1. RbTl2LaCl6 (rubidium thallium lanthanum chloride) [R3]: r2SCAN shifted to the HSE06 gap+SOC n∞ 1.77, high-frequency dielectric constant 3.13, refractive index at a wavelength of 589 nm 1.81, double refraction at long wavelengths 0.025, birefringence at a wavelength of 589 nm 0.028, Abbe number (νd) 29
2. KBeScTe3 (potassium beryllium scandium telluride) [Cmcm]: r2SCAN+rVV10 shifted to the HSE06 gap n∞ 2.66, high-frequency dielectric constant 7.08, refractive index at a wavelength of 589 nm 3.07, double refraction at long wavelengths 0.299, birefringence at a wavelength of 589 nm 0.509, direct absorption onset at α = 1 μm⁻¹ 1.74 eV
3. NaAcOBr2 [P4/nmm]: r2SCAN+rVV10 shifted to the HSE06 gap n∞ 1.85, high-frequency dielectric constant 3.44, refractive index at a wavelength of 589 nm 1.89, double refraction at long wavelengths 0.026, birefringence at a wavelength of 589 nm 0.026, Abbe number (νd) 39
4. Sr2LaAgTe4 [P2/m]: r2SCAN+rVV10 shifted to the HSE06 gap n∞ 2.66, high-frequency dielectric constant 7.06, refractive index at a wavelength of 589 nm 3.03, double refraction at long wavelengths 0.044, birefringence at a wavelength of 589 nm 0.107, direct absorption onset at α = 1 μm⁻¹ 2.31 eV
5. KSn [I41/acd]: r2SCAN shifted to the HSE06 gap n∞ 3.26, high-frequency dielectric constant 10.7, refractive index at a wavelength of 589 nm 4.77, double refraction at long wavelengths 0.033, birefringence at a wavelength of 589 nm 0.113, direct absorption onset at α = 1 μm⁻¹ 1.49 eV
6. Tl3Nd2NpS6 (thallium neodymium neptunium sulfide) [C2/m]: r2SCAN+rVV10 shifted to the HSE06 gap n∞ 2.59, high-frequency dielectric constant 6.70, refractive index at a wavelength of 589 nm 2.86, double refraction at long wavelengths 0.075, birefringence at a wavelength of 589 nm 0.243, direct absorption onset at α = 1 μm⁻¹ 2.35 eV
7. K2DyPuO6 (potassium dysprosium plutonium oxide) [Fm-3m]: r2SCAN shifted to the HSE06 gap (remark: 4f levels left out) n∞ 2.13, high-frequency dielectric constant 4.55, refractive index at a wavelength of 589 nm 2.27, Abbe number (νd) 9.3, direct absorption onset at α = 1 μm⁻¹ 3.20 eV, theoretical absorption onset relative to the band gap 0.03 eV
8. BaGdCuSe3 [Cmcm]: r2SCAN+rVV10 shifted to the HSE06 gap n∞ 2.58, high-frequency dielectric constant 6.67, refractive index at a wavelength of 589 nm 2.81, double refraction at long wavelengths 0.084, birefringence at a wavelength of 589 nm 0.099, direct absorption onset at α = 1 μm⁻¹ 2.45 eV
9. K3Sm2SbTe6 [C2/m]: r2SCAN+rVV10 shifted to the HSE06 gap n∞ 2.79, high-frequency dielectric constant 7.80, refractive index at a wavelength of 589 nm 3.35, double refraction at long wavelengths 0.286, birefringence at a wavelength of 589 nm 0.625, direct absorption onset at α = 1 μm⁻¹ 2.50 eV
10. NaNi(CO3)(SO4) [P2_1]: r2SCAN+U shifted to the HSE06 gap n∞ 1.75, high-frequency dielectric constant 3.07, refractive index at a wavelength of 589 nm 2.01, double refraction at long wavelengths 0.456, birefringence at a wavelength of 589 nm 0.937, direct absorption onset at α = 1 μm⁻¹ 2.27 eV
11. Li2UI6 (lithium uranium iodide) [P-31c]: r2SCAN+rVV10 shifted to the HSE06 gap n∞ 2.04, high-frequency dielectric constant 4.17, refractive index at a wavelength of 589 nm 2.12, double refraction at long wavelengths 0.035, birefringence at a wavelength of 589 nm 0.048, direct absorption onset at α = 1 μm⁻¹ 2.62 eV
12. Rb2BaHg2Se4 [C2/m]: r2SCAN+rVV10 shifted to the HSE06 gap n∞ 2.41, high-frequency dielectric constant 5.80, refractive index at a wavelength of 589 nm 2.78, double refraction at long wavelengths 0.170, birefringence at a wavelength of 589 nm 0.397, direct absorption onset at α = 1 μm⁻¹ 1.75 eV
13. TlFeIrO6 (thallium iron iridium oxide) [P312]: r2SCAN+U shifted to the HSE06 gap n∞ 3.34, high-frequency dielectric constant 11.1, refractive index at a wavelength of 589 nm 2.66, double refraction at long wavelengths 0.191, birefringence at a wavelength of 589 nm 0.185, direct absorption onset at α = 1 μm⁻¹ 1.10 eV
14. Pb6Se5S [C2/m]: r2SCAN+rVV10 shifted to the HSE06 gap n∞ 4.03, high-frequency dielectric constant 16.3, refractive index at a wavelength of 589 nm 5.15, double refraction at long wavelengths 0.005, birefringence at a wavelength of 589 nm 0.010, direct absorption onset at α = 1 μm⁻¹ 0.94 eV
15. SrPu(BO3)2 [R-3]: r2SCAN shifted to the HSE06 gap n∞ 1.80, high-frequency dielectric constant 3.23, refractive index at a wavelength of 589 nm 1.83, double refraction at long wavelengths 0.072, birefringence at a wavelength of 589 nm 0.085, Abbe number (νd) 28
16. BaPbAl4O8 (barium lead aluminum oxide) [Imm2]: r2SCAN shifted to the HSE06 gap n∞ 1.79, high-frequency dielectric constant 3.22, refractive index at a wavelength of 589 nm 1.82, double refraction at long wavelengths 0.010, birefringence at a wavelength of 589 nm 0.012, Abbe number (νd) 38